DFT results

According to HSE06, MnCr2O8 (space group P-3) has a calculated band gap of 2.82 eV.

At the r2SCAN level, Na$_3$LaO$_3$ (sodium lanthanum oxide) (space group Pm$\bar{3}$m) shows a density of 3.70 g/cm³, an energy above competing phases of 28 meV/atom and a cohesive energy of 4.45 eV/atom.

At the AMSET (on r2SCAN's bands) level, Al$_2$SiTe (space group I$\bar{4}$2d) shows a mobility of electrons in the cell of 248.2 cm²/(V s) and a mobility of holes in the cell of 207.8 cm²/(V s).

According to r2SCAN, LiZnN (lithium zinc nitride) (space group F$\bar{4}$3m) has a net magnetic moment of 0.00 μB/atom.